When CsRbNiBi2 (Cmcm) is calculated with PBEsol, the mixing energy relative to Cs2NiBi2 and Rb2NiBi2 in the Cmcm structure is -8.282 meV/atom.